First-principles data

Task: estimate the r²SCAN+D3(BJ)-ATM result for Ti2NbMo5 in I4/mmm.
Answer: density of states within about 0.4 eV of the Fermi level 0.974 states/eV per atom

Q: What does r²SCAN give for Mg4Ag5AuInHg in P2/m?
A: The density of states within about 0.4 eV of the Fermi level is 0.233 states/eV per atom and the energy of mixing from Mg4Ag6InHg and Mg4Au6InHg in the P2/m structure is -2.488 meV/atom.

Q: What does LDA give for N_O (site 2 of 2) in CaO₈Ti₄ in R3̄m (N doping level: 12.5%)?
A: The density of states within about 0.4 eV of the Fermi level is 0.414 states/eV per atom.

Task: estimate the r²SCAN result for Al_Mo in CGa₂Mo₂ in P6₃/mmc (Al doping level: 8.33%).
Answer: density of states within about 0.4 eV of the Fermi level 0.387 states/eV per atom

Q: What does GGA-PBEsol give for a neutral Ti vacancy in Sc4TiAl3 in P4/mmm (32-atom cell)?
A: The density of states within about 0.4 eV of the Fermi level is 0.772 states/eV per atom, the spin polarisation near the Fermi level is 2.28 %, the net spin moment of the cell is 8.574 μB and the largest spin moment on one atom is 1.638 μB.

Task: estimate the r²SCAN+rVV10 result for neutral V_Co (next to 4 Ni and 8 Pt) in Co₃NiPt₄ in I4/mmm (supercell of 32 atoms).
Answer: density of states within about 0.4 eV of the Fermi level 0.812 states/eV per atom, spin polarisation near the Fermi level -58.99 %, net spin moment of the cell 32.78 μB and largest spin moment on one atom 2.244 μB

Q: What does r²SCAN+SOC give for L12 NbRu3 in Pm-3m?
A: The density of states within about 0.4 eV of the Fermi level is 1.061 states/eV per atom.

Task: estimate the rev-vdW-DF2 result for MoNb₂Se₂Te₄ in P3m1.
Answer: density of states within about 0.4 eV of the Fermi level 0.636 states/eV per atom

Q: What does r²SCAN give for neutral Oᵢ in CdCs₂F₆K in C2/m (supercell of 30 atoms)?
A: The density of states within about 0.4 eV of the Fermi level is 0.556 states/eV per atom.

Task: estimate the GGA-PBEsol result for Cu_Pd in InMgNiPd in F4̄3m (Cu doping level: 25%).
Answer: density of states within about 0.4 eV of the Fermi level 0.476 states/eV per atom

Q: What does HSE06 give for AgAu₇In₆Sn₂ in Pmm2?
A: The density of states within about 0.4 eV of the Fermi level is 0.287 states/eV per atom.

Q: What does r²SCAN give for neutral Al_Sc (next to 8 Sc and 4 Sn) in AlSc₆Sn in P4/mmm (supercell of 32 atoms)?
A: The density of states within about 0.4 eV of the Fermi level is 1.304 states/eV per atom.

Q: What does r²SCAN give for Fe substituting for Ni in CoPtNi2 in P4/mmm (25% Fe)?
A: The density of states within about 0.4 eV of the Fermi level is 0.861 states/eV per atom, the spin polarisation near the Fermi level is -68.05 %, the net spin moment of the cell is 10.06 μB and the largest spin moment on one atom is 3.134 μB.

Q: What does vdW-DF2 give for neutral Sᵢ in SSc₆Se₅ in C2/m (supercell of 36 atoms)?
A: The density of states within about 0.4 eV of the Fermi level is 0.454 states/eV per atom.

Q: What does LDA give for Mo₇Nb in R3̄m?
A: The density of states within about 0.4 eV of the Fermi level is 0.571 states/eV per atom.

Q: What does GGA-PBEsol give for neutral V_Cu in Cu₂InMg in P6₃/mmc (supercell of 32 atoms)?
A: The density of states within about 0.4 eV of the Fermi level is 0.316 states/eV per atom.